Computed values

According to r2SCAN meta-GGA, Sn$_{3}$AlBa [Cm, #8] has a volume of 31.3 Å³/atom.
According to r2SCAN meta-GGA, V$_{2}$Ti$_{4}$Sc$_{2}$Sr$_{7}$Sb$_{2}$O$_{17}$ [I4/mmm, #139] has a volume of 14.3 Å³/atom.
At the r2SCAN+U level, V4SiO10 [P42/m] shows a volume of 9.4 Å³/atom.
According to r2SCAN meta-GGA, MnTaSi$_{2}$ [Pnma, #62] has a volume of 13.2 Å³/atom.